Computed values

r2SCAN shifted to the HSE06 gap gives HgRbFrF4 [I4mm] a n_∞ of 1.59, an ε_∞ of 2.52, a refractive index n (λ = 589 nm) of 1.61, a Δn(λ → ∞) of 0.004, a Δn(589 nm) of 0.002 and an Abbe number V_d of 42.
r2SCAN+rVV10 shifted to the HSE06 gap predicts that YCeO2Br2 [P4mm] has a n_∞ of 1.91, an ε_∞ of 3.64, a refractive index n (λ = 589 nm) of 1.93, a Δn(λ → ∞) of 0.067, a Δn(589 nm) of 0.071 and an Abbe number V_d of 52.